DFT results

With r2SCAN+rVV10 with HSE06 band edges, we obtain for the MgI2(0001)/RbHoSe2(11-20) heterojunction, coincidence cell 2 (remark: 4f levels left out) a valence band offset (MgI2 relative to RbHoSe2) of -1.74 eV and a conduction band offset (MgI2 relative to RbHoSe2) of -0.166 eV.